Calculated properties

| formula | symmetry | theory | result |
|---|---|---|---|
| Cs3InO3 | #14 | r2SCAN+rVV10 | elastic stiffness constant C44 14.5 GPa; elastic stiffness constant C55 18.3 GPa; elastic stiffness constant C66 8.0 GPa; elastic stiffness constant C15 3.8 GPa; elastic stiffness constant C25 2.2 GPa; elastic stiffness constant C35 3.3 GPa |
| CaLa4Ru2 | #11 | r²SCAN | average Ca Bader charge 1.11 e; average La Bader charge 0.73 e; average Ru Bader charge -2.02 e |